compound & symmetry & functional & remark & mixing energy relative to GeSi$_7$ and SnSi$_7$ in the Cmm2 structure [meV/atom] \\
\hline
Sn$_2$GeSi$_{21}$ & Cmm2, orthorhombic & DFT (LDA) & doubtful: it includes the strain energy of another functional's geometry & 2.085 \\